Simulation summary

amorphous SiO2 surface with a coverage of 4.1 OH/nm², etch step (*O)SiF3 + HBr(g) → *OH + SiBrF3(g) (HBr breaking the last Si-O back bond; once the site has reacted with 2 HF), at the silicon atom originally bound to fluorine at 1.56, 1.57 and 1.57 Å and to oxygen at 1.60 Å, with the 1.60 Å bond being cleaved, 1.45 nm² slab model by r2SCAN+rVV10 (remark: this method missed its lab check on barriers; a lower path may exist; one patch of a glass that a learned potential made; one site of one small amorphous model; the surface is metastable, as it has a lower form) => barrier height ΔE‡ above the adsorbed pre-reaction complex 1.24 eV, TS energy relative to isolated reactants 0.85 eV, E(TS) − E(adsorbed products) 0.67 eV